Calculations on rhombohedral ordered Mg0.5Cd0.5Te (space group R3m, No. 160) with r2SCAN+rVV10 yield a total-energy difference E − E_Cm of -2.24 meV per atom.
With PBEsol, we obtain for PtPb4 (space group P4/nbm) (at 1.5 GPa) (remark: doubtful: the k-mesh, or the interpolation on it, may be too coarse) a mean density of states in a window of roughly ±0.2 eV centred on EF of 0.489 states/eV per atom.
Calculations on BaPtAs (space group P213) with PBEsol yield a V/N of 25.3 A^3/atom.
Calculations on monoclinic ZnSnO2 (space group Pm, No. 6) (under an applied pressure of 1 GPa) with rev-vdW-DF2 yield a V/N of 17.7 A^3/atom.
Calculations on rhombohedral MgGeN2 (space group R-3m, No. 166) ((0001)-plane biaxial strain: -2%) with vdW-DF-C09 yield a V/N of 9.4 A^3/atom.
With PET-OMat-S (machine-learned potential), we obtain for rhombohedral HfZrGeN (space group R3m, No. 160) (-1.5% axial strain in the [0001] direction) a V/N of 15.8 A^3/atom.
Calculations on trigonal AlScP2 (space group P3m1, No. 156) with PBEsol yield a lowest optical phonon frequency at Γ (imaginary shown as negative) of 66.80 cm-1.
Calculations on GeSi5 (space group P3m1) (+2% uniaxial strain along [0001], other dimensions held) with LDA yield a computed minimum direct band gap of 1.106 eV.
Calculations on hexagonal In3Mn5B (space group P63/mcm, No. 193) with PBE yield a formation energy of 0.19 eV per atom.
With LDA, we obtain for AlSiGeNbO8 (space group I-4m2) a bulk elastic modulus of 238 GPa.
Calculations on ZrNiSn (space group P-62m) with SevenNet-0 (machine-learned potential) yield a formation energy of -0.60 eV per atom.
With PBEsol, we obtain for CdSnO3 (space group R32) (remark: doubtful) a hole effective mass (harmonic mean over directions) of 1.637 m₀.
Calculations on a nanosheet of VS2 with PET-OMat-S (machine-learned potential) (remark: without LO-TO splitting) yield a maximum zone-center phonon frequency (no LO-TO splitting) of 429 cm-1.
Calculations on tetragonal Co2K3Cl7 (space group I4/mmm, No. 139) with LDA yield a magnetic moment of 0.44 μB/atom.
Calculations on rhombohedral VTlO3 (space group R3m, No. 160) with PBE yield a V/N of 14.2 A^3/atom.
With PBE0@PBE, we obtain for LiBiO3 (space group R3c) (on the lattice of LiNbO3) a computed band gap of 2.82 eV. When unstrained LiBiO3 (Pccn) is measured, the band gap is 1.63 eV.
Calculations on cubic FeMn12La (space group Fm-3c, No. 226) with PBE yield a magnetic moment of 0.00 μB/atom.
With PBE+D3(BJ), we obtain for hexagonal ordered W0.75Mo0.25S2 (space group P-6m2, No. 187) (under an applied pressure of 3 GPa) a V/N of 16.6 A^3/atom.
Calculations on monoclinic ordered HfSi0.5Ge0.5 (space group C2/m, No. 12) (keeping the Ti2SiGe lattice) with r²SCAN yield a mean density of states in a window of roughly ±0.2 eV centred on EF of 0.280 states/eV per atom and a ⟨vF⟩ of 6.297 10⁵ m/s.
With PBE, we obtain for LaLuAl2O6 (space group R32) (remark: doubtful) a me* of 1.82 m₀.
Calculations on a nanosheet of ordered GeS0.5Se0.5 (uniaxial strain εyy = +1%, y in-plane and ⊥ shortest lattice vector) with PBEsol (remark: without LO-TO splitting) yield a maximum zone-center phonon frequency (no LO-TO splitting) of 309 cm-1.
Calculations on 3C-SiC (space group F-43m, No. 216) (+1% axial strain in the [110] direction) with GFN1-xTB (tight binding) yield a me* of 0.43 m₀. When unstrained SiC (zincblende, F-43m) is measured, the electron mass is 0.31 m_e.
With r²SCAN, we obtain for rhombohedral ordered Al0.2Sc0.8N (space group R-3m, No. 166) (+2% (0001) biaxial strain, out-of-plane dimension fixed) a mean distance to the closest neighbouring atom of 2.228 Å, a d_min(Al–first shell) of 2.160 Å and a maximum first-shell bond length around aluminum of 2.160 Å.
Calculations on tetragonal ZnMg2O3 (space group I4/mmm, No. 139) ((001)-plane biaxial strain: -0.8%) with optB88-vdW yield a hole effective mass (harmonic mean over directions) of 0.879 m₀, a strain energy Es of 1.381 meV per atom and a mean in-plane stress σ∥ (positive = tensile) of -2.489 GPa.